Computed values

compound	symmetry	system	theory	distance from the K atom to its nearest neighbour, N (charge +4) [Å]	displacement of the K atom from the lattice site (charge +4) [Å]	distance from the K atom to its nearest neighbour, N (charge +3) [Å]	displacement of the K atom from the lattice site (charge +3) [Å]	distance from the K atom to its nearest neighbour, N (charge +1) [Å]	displacement of the K atom from the lattice site (charge +1) [Å]
Al₇BN₈	Cm	K atom occupying a B lattice site, chemically ordered alloy	HSE06	2.42	1.06	2.53	0.95	2.38	0.08